{"compound": "substrate-free Hf0.5Zr0.5O2 film with a thickness of 6 cation layers, cut parallel to the (001) plane of the polar Pca21 crystal", "system": "polar axis c, Hf and Zr in alternate planes, with 1 × (O added as a peroxide) on each face per 26 Å² cell, faces named by its polarization as cut", "method": "r2SCAN+rVV10", "remark": "not checked against measurements; the film left that phase as it relaxed, and what it became depends on the search; rough, as the bare film leaves this phase", "energy of the peroxide-bearing film minus that of the bare film and the O2 consumed, per added O [eV]": -0.194}
{"compound": "a free-standing (0001) film of 4 cation layers cut from wurtzite (P63mc) GaN", "system": "2×2 cell, with 3 × (OH⁻ added on the positive face and H⁺ added on the negative face) per 35 Å² cell", "method": "LDA on r2SCAN+rVV10 geometries", "remark": "not checked against measurements; rough, as the bare film leaves this phase", "reaction energy relative to the bare film per pair of charges added to the surfaces, with uptake of H2O (negative if favorable) [eV]": -3.224}
{"compound": "substrate-free HfO2 film with a thickness of 6 cation layers, cut parallel to the (001) plane of the polar Pca21 crystal", "system": "c as polar axis, N and F replacing O on the (+) and (−) surfaces respectively, 1 each per 26 Å² cell", "method": "LDA on r2SCAN+rVV10 geometries", "remark": "not checked against measurements; rough, as the bare film leaves this phase", "energy change from the bare film (per pair of charges put on the faces, taking up HF and NH3 and giving off H2O, negative if favorable) [eV]": 2.147}
{"compound": "substrate-free ZrO2 film with a thickness of 4 cation layers, cut parallel to the (001) plane of the polar Pca21 crystal", "system": "polar axis ∥ c, H2O coverage of 2 per 27 Å² cell on each face, face signs from as-cut P", "method": "one-shot HSE06 on r2SCAN+rVV10 orbitals and geometries", "remark": "the same calculation in r2SCAN+rVV10 missed its lab check; the film left that phase as it relaxed, and what it became depends on the search; rough, as the bare film leaves this phase", "[E(slab + n H2O) − E(bare slab) − n E(H2O)]/n [eV]": -1.199}